Calculated properties

thallium(I) hexafluorosilicate (Tl<sub>2</sub>SiF<sub>6</sub>) (space group No. 186) was studied in r2SCAN+rVV10, where its heat of formation equals -2.90 eV/atom.
Within r2SCAN, barium ruthenium oxide (Ba<sub>7</sub>Ru<sub>2</sub>O<sub>12</sub>) (space group No. 18) is found to have a heat of formation of -2.40 eV/atom.
Ag<sub>3</sub>PSe<sub>4</sub> (space group No. 121) was studied in r2SCAN+rVV10, where its heat of formation equals -0.11 eV/atom.
Within r2SCAN, Be4SiO6 (space group C222) is found to have a heat of formation of -2.91 eV/atom.
SrSb2 (space group P21/m) was studied in vdW-DF-cx, where its heat of formation equals -0.73 eV/atom.
Within r2SCAN+rVV10, digallium pentatelluride (Ga<sub>2</sub>Te<sub>5</sub>) (space group No. 124) is found to have a heat of formation of -0.21 eV/atom.
Within r2SCAN, iridium silicide (Ir<sub>3</sub>Si) (space group No. 140) is found to have a heat of formation of -0.40 eV/atom. Measurements on it find a formation enthalpy of -36.7 kcal/mol (298 K).
Within HSE06, cadmium tin oxide (CdSn<sub>2</sub>O<sub>5</sub>) (space group No. 63) is found to have a heat of formation of -1.47 eV/atom.